Simulation summary

- oxygen vacancy in 1:4:1 amorphous In-Ga-Zn oxide (In:Ga:Zn cation ratio), mean value over the sites: DFT-r2SCAN (remark: a learned potential made the glass; not checked against measurements) lowest single-hop barrier, charge +2, vacancy moving 0.65 eV